First-principles data

| formula | space group | case | theory | E_form [eV] |
|---|---|---|---|---|
| rhombohedral ordered ZnS0.375Se0.625 | R3m, #160 | neutral Se monovacancy (site 4 of 5), vs. pure elements, 48 atoms/cell | PBEsol | 3.38 |
| CaMgRh2Ge2 | C2/m | neutral Mg vacancy, 24-atom cell, from the pure elements | r2SCAN | 1.52 |